DFT results

We ran r2SCAN+rVV10 on orthorhombic CrP2N5 in Imm2, #44 and found that its cell volume per atom is 10.3 Å^3/atom.
We ran r2SCAN+rVV10 on monoclinic Zn3Sb2P4 in Pc, #7 and found that its cell volume per atom is 22.7 Å^3/atom.